Task: estimate the HSE06-D3(BJ)//r2SCAN+rVV10 result for the reaction Al* + 3 F* + 3 CH3SH(g) → Al(SCH3)3(g) + 3 HF(g) at the added Al atom (originally bonded to 5 F) on α-AlF3(01-12) decorated with a single added AlF3 unit (cell area 1.92 nm²) (remark: r2SCAN+rVV10 missed its lab check on which materials etch).
Answer: ΔE_rxn per atom removed (overall reaction) 5.14 eV

Task: estimate the rev-vdW-DF2//r2SCAN+rVV10 result for the reaction Al* + 3 F* + 3 HNMe2(g) → Al vacancy + Al(NMe2)3(g) + 3 HF(g) at a top Al atom (originally bonded to 3 O and 3 F) on surface-fluorinated α-Al2O3(0001), 15.3 F nm⁻² (cell area 1.37 nm²) (remark: r2SCAN+rVV10 missed its lab check on which materials etch; the last uptake includes an O atom's return to its site).
Answer: ΔE_rxn per atom removed (overall reaction) 7.03 eV